HISS run on N_O with added H near the a-Al2O3/a-In3GaZn2O8 interface, z = 0.1 Å into amorphous In3GaZn2O8, with z = 0 at interface 1 (remark: one site in one model; the passivant doesn't stay bonded at the defect; includes a wider rearrangement of the stack; an unsure charge correction; its depth differs with its charge; the same calculation in HSE06 missed its lab check) finished: transition level above valence band of amorphous In3GaZn2O8 (+6/+5) = 1.38 eV
HISS run on a regular Hf atom (as a self-trapping site) near the interface of amorphous HfO2 on amorphous In3GaZn2O8, 2.4 Å into the amorphous HfO2 from interface 1, at a site bonded to 6 O (remark: one site in one model; includes a wider rearrangement of the stack; involves a charge at which the stack's own anions bond to each other; not converged with the cell's size; the same calculation in HSE06 missed its lab check) finished: transition level above valence band of amorphous In3GaZn2O8 (+2/0) = 0.91 eV